We ran TASK on ordered IrI0.5Br2.5 (P1) and found that its computed band gap is 1.93 eV.